Calculated properties

[DFT-LDA] Pca21-phase Hf0.5Zr0.5O2 with scandium on 6.25% of its cation sites, 1.56% of its O sites vacant to compensate and a further 3.12% vacant without compensation, stress-free, one quasi-random Hf15Zr15Sc2O61 cell, uniform polarization reversal with the polar and spacer layers swapping roles (remark: not checked against measurements): energy difference between the reversed and initial states at fixed dopant positions = 19.2 meV per formula unit, half the switched polarization along c = 55.5 μC cm⁻²
[DFT (PBEsol)] HfO2 (polar orthorhombic Pca2₁) doped with Al on 6.25% of the cation sublattice and charge-balanced by vacancies on 1.56% of O sites, (001) film at -2% biaxial strain, one quasi-random Hf30Al2O63 cell, uniform polarization reversal with the polar and spacer layers swapping roles (remark: not checked against measurements): energy difference between the reversed and initial states at fixed dopant positions = 30.9 meV per formula unit, half the switched polarization along c = 52.0 μC cm⁻²